amorphous In-Ga-Zn oxide (In:Ga:Zn = 1:1:4), O atom (bonded to 1 Ga and 3 Zn at 1.87 to 2.16 Å), defect-free, quenched sample 3; DFT (r2SCAN) (remark: such values missed their lab check; a learned potential made the glass; the sign means little, as η is near 1); nuclear quadrupole coupling constant C_Q of ¹⁷O 2.46 MHz; quadrupolar asymmetry parameter η_Q 1
alpha-SnO (P4/nmm), interstitial Cu; hybrid DFT (HSE06) (remark: a lower state may be missing; this method missed its lab check); most positive stable charge state 1 e; lowest charge state that is stable 0.00 e
reaction AlH2(Me-amd)* → AlH(Me-amd)* + H* on Al-terminated RuAl(100), Me-amd: N,N'-dimethylacetamidinate; optB88-vdW//rev-vdW-DF2 (remark: the same calculation in rev-vdW-DF2 missed its lab check); E_a from the adsorbed reactant 1.12 eV; E_TS relative to the gas-phase reactant -1.37 eV
amorphous In-Ga oxide (In:Ga = 3:1), In atom (bonded to 5 O at 2.06 to 2.27 Å), defect-free, quenched sample 2; HSE06 on r2SCAN geometries (remark: such values missed their lab check, which had only other elements; a learned potential made the glass); ¹¹⁵In quadrupolar coupling constant C_Q -287 MHz
gas-phase reaction Al(OEt)3 + H2O → Al(OH)(OEt)2 + EtOH; r2SCAN-D4//PBE0-D3(BJ) (remark: not checked against measurements; the saddle lies below the separated products; the reactants first form a complex; the barrier from the reactants' complex may be much higher); apparent enthalpy barrier of the single step at 298 K, relative to infinitely separated reactants -77.0 kJ/mol
Cu2O (Pn-3m), Mg on Cu's site, in the growth that favours it most, with chemical potentials relative to the elements of -4.38 eV for Mg and 0 eV for Cu; r2SCAN with HSE06 band edges (remark: not checked against measurements); E_f(q = +1, E_F = E_VBM) 1.58 eV; formation energy with the Fermi level at midgap 2.60 eV
Mg-Ti co-doped wurtzite GaN with 12.5% Mg and 12.5% Ti on the cation sites, cell and ions relaxed to zero stress, single Ga36Mg6Ti6N48 SQS cell; DFT (PBEsol) (remark: not checked against measurements); piezoelectrically stiffened longitudinal sound velocity along the c axis 7.51 km/s
TiN(111) slab capped by a complete O plane in place of the next N plane, with one O–H bond per three capping O atoms, O atom (bonded to O, and to Ti of the surface; accepting an H bond from O; one of 2 alike) of intact adsorbed O3, at a coverage of 1.08/nm²; r2SCAN ΔSCF on r2SCAN+rVV10 geometries (remark: not checked against measurements; an idealized termination; at best metastable, as a reacted form is lower; a bond of the surface opens); ΔBE(O 1s) relative to O-bonded O in O3 gas, after adding the adsorbate-free surface work function Φ -6.91 eV; O 1s BE shift due to initial-state effects (reference: O attached to one O in an isolated O3 molecule, after addition of the work function of the surface without adsorbate) -2.42 eV; core-hole relaxation part of the work-function-corrected ΔE_B(O 1s) w.r.t. O bound to a neighbouring O in gas-phase O3 (adsorbate-free surface's φ added) -4.49 eV
gas-phase reaction HiPr-amd → CH3CH(CH3)NHC(CH3)NCHCH3 + CH3, HiPr-amd: N,N'-diisopropylacetamidine; r2SCAN-D4//PBE0-D3(BJ) (remark: not checked against measurements); enthalpy of reaction at 298 K 272.6 kJ/mol
gas-phase electron-impact dissociative ionization SiH3Cl + e⁻ → Cl⁺ + SiH3 + 2e⁻; PBE0-D3(BJ)//ωB97X-D3(BJ) (remark: not checked against measurements); thermochemical onset at 0 K 17.51 eV
Al(CH3)3 + CH3OH → Al(CH3O)(CH3)2 + CH4 (gas-phase protonolysis); CCSD(T)//ωB97X-D3(BJ); ΔH_rxn at 298 K -147.7 kJ/mol
reaction RuO(dmpd)* → RuO* + dmpd* on Ru(10-11), dmpd: 2,4-dimethylpentadienyl; harmonic transition-state theory on rev-vdW-DF2 (remark: this method missed its lab check on barriers); log10(k_f/s⁻¹) at 200 °C 8.6; log10(k_f/s⁻¹) at 300 °C 9.3; log10(k_f/s⁻¹) at 400 °C 9.9; base-10 logarithm of the per-site reverse rate constant in s⁻¹ at 300 °C and unit coverages 6.2
vacant Si site near the boundary between Si3N4 and a Si(001) substrate, 2.5 Å into the Si from interface 2, Si coordination 4; hybrid DFT (HSE06) (remark: one site in one model); spin-only total magnetic moment of the supercell, charge state -1 1 μ_B; shortest Si-Si distance across the vacancy in charge state -1 2.50 angstrom; maximum on-site spin moment from Hirshfeld partitioning, on Si, charge state -1 0.39 μ_B
amorphous multicomponent oxide with In, Ga and Zn cations in a mole ratio of 4:1:1, In atom (with a share of the trapped electrons; neighbours O at 2.14, 2.15, 2.20 and 2.22 Å; nearest metal In at 3.02 Å; 1.61 Å from the defect) at an O vacancy (charge 0; the missing O was bonded to 4 In; nearest metals In at 1.6 Å, In at 2.0 Å, In at 2.2 Å, In at 2.6 Å and Ga at 3.7 Å); DFT (r2SCAN) (remark: a learned potential made the glass; it may ionize in a larger cell); change in s-orbital occupation in the atomic sphere relative to the same atom in the defect-free structure 0.11
Cl_O defect in melt-quenched amorphous InGaZnO4 (quench rate: 270 K/ps), original O-site coordination: 1 Ga + 2 In at 1.82, 2.14 and 2.32 Å, respectively; DFT (r2SCAN) (remark: a learned potential made the glass; not checked against measurements; one site in one model; includes a lasting rearrangement of the glass; in a larger cell the conduction band may take its electrons); (+/−) charge transition level below the CBM -0.64 eV
TiSi2(001) (Strukturbericht C54, clean surface), surface Ti atom (bonded to 8 Si, and to I of the adsorbate; 0.1 Å above the adsorbate-free surface's top heavy atom; one of 2 alike) beside intact adsorbed HfI4, at a coverage of 0.64/nm²; r2SCAN ΔSCF on r2SCAN+rVV10 geometries (remark: its lab check passed, but had no case like this; the thin slab distorts; the surface is metastable, as it has a lower form); titanium 2p3/2 core-electron binding energy shift (ΔCEBE) from the same level in the substrate 0.63 eV; initial-state contribution to the Ti 2p3/2 core-level shift relative to the substrate peak 0.94 eV; relaxation contribution to the Ti 2p3/2 chemical shift with respect to the substrate peak -0.31 eV
Si-terminated ZrSi2(021) surface with an adsorbed NH3 layer (lattice constants c < a < b), slab cell with a surface area of 0.92 nm²; rev-vdW-DF2; Φ(θ = 4.4 nm⁻²) 2.91 eV; average net Bader charge on each adsorbate at 4.4 nm^-2 -0.05 e; Φ(θ = 5.5 nm⁻²) 2.70 eV; average net Bader charge on each adsorbate at 5.5 nm^-2 -0.07 e; Φ(θ = 6.6 nm⁻²) 2.60 eV; average net Bader charge on each adsorbate at 6.6 nm^-2 -0.09 e
hydroxylated (-111) facet of m-HfO2 bearing 2.3 terminal and 2.3 bridging OH groups plus 2.3 adsorbed H2O per nm², surface Hf atom (bonded to 7 O; 2.6 Å below the surface's top heavy atom; one of 9 alike); HSE06 ΔSCF on r2SCAN+rVV10 geometries (remark: its lab check passed, but had no case like this; its calibration, in a metal, may not carry over; less sure for a transition metal in a compound); hafnium 4f7/2 ionisation energy referred to the vacuum level and calibrated against one measured line 21.03 eV
W (Im-3m), stretched along [111], otherwise unconstrained; DFT (PBEsol) (remark: not checked against measurements); ε_eng at peak tensile stress 25 %
the reaction CH3CCH* → CH3CC* + H* on Rh(111); r2SCAN+rVV10//rev-vdW-DF2 (remark: not checked against measurements; the slab's lower magnetic state isn't used); reaction energy E_rxn, non-interacting separate adsorbates 0.20 eV
2 QL α-In2Se3 film (octahedral sides in, tetrahedral sides out) sheared from AbBcA BaCcB to AbBcA CbAaC stacking order, in-plane lattice strained -4% along both axes, site letters run upward, cations lowercase and anions uppercase; rev-vdW-DF2 (remark: not checked against measurements; a layer's own planes slip at some shifts, so it may keep its form only by symmetry); a (fixed at the monolayer value for the given strain) 3.894 angstrom; change in the electrostatic potential step (top vacuum minus bottom vacuum) -43.6 mV; switchable 2D polarization (half the absolute change in out-of-plane dipole moment per unit area) 0.193 pC/m
Si substituting for Mo at the coincidence interface of tetragonal MoSi2(110) with Ru(0001), a single antisite atom per 1.24 nm², 7:19 in-plane cell ratio, misoriented by 4.2°, Ru strained 1.6%/1.3%; DFT (r2SCAN) (remark: not checked against measurements; an idealized interface, with no sites tried inside the Ru; a lower structure may exist; a lower, rearranged form isn't counted; the conductor would break within itself first); E_seg^FS, antisite from bulk MoSi2 to the MoSi2 fracture surface (negative = binding) -4.94 eV
amorphous SiO2 (OH/Si = 1/6, modeled as Si36O75H6), reaction Si-OH + HF → Si-F + H2O of one molecule with one Si-OH bond, one typical bond, r(Si–O) = 1.61 Å, CN(attacked Si) = 4 O, CN(leaving O) = 1 H + 1 Si, θ at O = 124° relative to the bond; r2SCAN+rVV10 (remark: the glass is a bond-switching model; the highest of 2 saddles); ΔZPE‡ relative to the separated gas molecule and glass host 0.03 eV
gaseous methyltrioxorhenium (ReO3Me), O atom (bonded to Re; one of 3 alike), in the isolated-molecule limit; HSE06 ΔSCF on r2SCAN+rVV10 geometries (remark: its lab check passed, but lacked some of these elements); oxygen 1s ionisation energy referred to the vacuum level and calibrated against one measured line 538.31 eV; ΔBE(O 1s) vs. gas-phase H2O (reference O bonded to 2 H) -1.59 eV